W5V3 (space group Cmmm); r²SCAN; heat of formation: -0.1 eV/atom